Compound & Theory & Remark & Conduction band lineup (top layer measured from the bottom layer) [eV] \\
\hline
MoSeS/MoTeSe bilayer & r²SCAN+rVV10 with HSE06 band edges & - & -0.150 \\
SbI$_3$/SnS bilayer & r²SCAN+rVV10 with HSE06 band edges & - & -1.023 \\
SiH/WS$_2$ bilayer & r²SCAN+rVV10 with HSE06 band edges & - & 1.170 \\
Mo$_{0.25}$W$_{0.75}$Se$_2$/ZrS$_2$ bilayer & r²SCAN+rVV10 with HSE06 band edges & - & 1.339 \\
MoTeS/GaS bilayer & r²SCAN+rVV10 with HSE06 band edges & - & -1.207 \\
Mo$_{0.5}$W$_{0.5}$Te$_2$/WSe$_2$ bilayer & r²SCAN+rVV10 with HSE06 band edges & - & -0.151 \\
GaS/ZrNCl bilayer & r²SCAN+rVV10 with HSE06 band edges & - & 1.021 \\
SiH/GaSe bilayer & r²SCAN+rVV10 with HSE06 band edges & - & 0.700 \\
In2Se3-tet on ZnPS3 & r²SCAN+rVV10 with HSE06 band edges & - & -0.652 \\
TeO2 on HfNBr & r²SCAN+rVV10 with HSE06 band edges & - & 1.069 \\
MgAl$_2$Se$_4$/GaS bilayer & r²SCAN+rVV10 with HSE06 band edges & - & 0.262 \\
MoTeSe on HfS2 & r²SCAN+rVV10 with HSE06 band edges & - & 0.643 \\
WSi$_2$N$_4$/SbI$_3$ bilayer & r²SCAN+rVV10 with HSE06 band edges & - & 1.091 \\
WSeTe on phosphorene & r²SCAN+rVV10 with HSE06 band edges & - & 0.582 \\
TeO$_2$/WSe$_2$ bilayer & r²SCAN+rVV10 with HSE06 band edges & - & 0.542 \\
GaGeTe/SnS bilayer & r²SCAN+rVV10 with HSE06 band edges & - & -0.824 \\
MgAl$_2$S$_4$/ZrSe$_3$ bilayer & r²SCAN+rVV10 with HSE06 band edges & - & 1.643 \\
Mo$_{0.25}$W$_{0.75}$S$_2$/HfSe$_2$ bilayer & r²SCAN+rVV10 with HSE06 band edges & - & 0.819 \\
TeO$_2$/MoTe$_2$ bilayer & r²SCAN+rVV10 with HSE06 band edges & - & 0.730 \\
TiNBr/GaTe bilayer & r²SCAN+rVV10 with HSE06 band edges & unreliable, as it has next to no gap & -1.614 \\
PtSSe/PtTeS bilayer & r²SCAN+rVV10 with HSE06 band edges & - & 1.143 \\
HfS$_3$/HfS$_2$ bilayer & r²SCAN+rVV10 with HSE06 band edges & - & 0.231 \\
WTeSe on PtSTe & r²SCAN+rVV10 with HSE06 band edges & - & -0.108 \\
InSe on HfS2 & r²SCAN+rVV10 with HSE06 band edges & - & 0.771 \\